DFT results

Compound	Space group	Functional	Lowest optical phonon at the zone centre (negative if imaginary) [cm⁻¹]
NiAuCu2	R3m, no. 160	r²SCAN	61.18